DFT results

Formula & Space group & Case & Functional & Remark & Result \\
\hline
Mg2RhGe2 & C2/m & (20-1) surface & DFT-r2SCAN & - & surface energy 0.85 J/m^2 \\
Nb₂TiZnO₈ & C2/c & - & DFT-HSE06 & - & theoretical direct gap E_g^dir 4.59 eV \\
Pb₅ZrTi₄O₁₅ (PZT 20/80) & Cmm2 & - & G₀W₀@r²SCAN, before the exciton & - & theoretical fundamental gap from G0W0 without electron–hole interaction 3.85 eV \\
mercury indium sulfide thiospinel & - & - & DFT-r2SCAN & - & modulus of rigidity 23 GPa; modulus of elasticity in tension 62 GPa \\
Cr3Si-type triniobium aluminide & - & - & RPBE & −0.71 eV on another face & RPBE ΔE_ads(*H) -0.952 eV \\
RbBaPO₄ (rubidium barium phosphate) & Pnma & - & DFT-HSE06 & - & theoretical direct gap E_g^dir 6.97 eV; theoretical band-gap energy (incl. SOC) 6.97 eV \\
ZnBaB₂O₅ & C2 & - & DFT-HSE06 & - & theoretical energy gap 5.39 eV \\
(001) Al₄Fe₉La₆As surface & I4/mcm & - & RPBE & - & RPBE ΔE_ads(*N) -2.30 eV \\
wurtzite-stannite HgCu₂SiS₄ & - & - & HSE06 with spin-orbit coupling where it matters, averaged at 300 K, over all directions & - & avg. m_h* at the HSE06 level 1.05 m₀ \\
PbGa₈Pd₁₆Zr₇ & Fm-3m & - & DFT-r2SCAN & - & volume 16.7 Å3/atom \\
CuPr₃Si₃ & Imm2 & - & r²SCAN+rVV10 & - & compression modulus 83 GPa \\
2H-tungsten diselenide & P6₃/mmc & Sn_Se defect & the study of a defect (r²SCAN+rVV10, against HSE06's band edges) & - & ΔH_f of the defect at E_F = E_VBM + E_g/2 in its most favorable growth limit 2.29 eV \\
CdMgSi₂Sb₄ & I-4 & - & DFT-r2SCAN & - & compression modulus 50 GPa \\
Nb2Te3 & P21/m & - & r²SCAN+rVV10 & - & volumetric mass density 7.68 g cm⁻³; energy relative to competing phases 17 meV/atom; atomisation energy per atom 4.75 eV atom⁻¹; total DOS at the Fermi energy 0.43 per eV per atom \\
In₃CuAs₂Se₂ & P-4m2 & - & DFT-r2SCAN & - & E_form -0.47 eV atom⁻¹ \\
PdMg₃ & P6₃/mmc & - & DFT-r2SCAN & - & volumetric mass density 3.86 g cm⁻³; energy relative to competing phases 26 meV/atom; atomisation energy per atom 2.70 eV atom⁻¹; total DOS at the Fermi energy 0.45 per eV per atom \\